Calculated properties

We ran r²SCAN on Ti4RhBi2 (I4/mcm) and found that its V/N is 20.3 Å³/atom.